Calculated properties

r²SCAN-D4/SMD//B3LYP-D4 run on the aqueous cleavage of the Si-Si bond of Si(SiH3)F2-SiH3 (a cluster model of silicon) by HO2⁻ (keeping its O-O bond), 3 further explicit waters, etchant at 1 mol/L, associative path (remark: this method missed its lab check; rough, as its top isn't a saddle) finished: ΔG‡(25 °C, largest rise from reactants or any earlier minimum, incl. off-path) = 66.0 kJ mol⁻¹, log10 of the Eyring rate constant per bond (s⁻¹) at 25 °C and 1 M etchant = 1.2
DFT-r2SCAN run on interstitial H in amorphous In-Ga-Zn oxide (In:Ga:Zn = 1:1:2), charge +1, as a hydroxyl whose O is bonded to Zn at 2.03 Å, Zn at 2.07 Å, In at 2.27 Å, with the next O 1.95 Å from H (remark: a learned potential made the glass; this method's wavenumbers just missed their lab check) finished: harmonic wavenumber of the O–H stretching mode = 3320 cm-1, interatomic distance of the O–H bond = 0.988 Å, Bader atomic charge of H = 0.60 e